* La3NbO7 (space group Pnma): r²SCAN net magnetic moment 0.00 μB per atom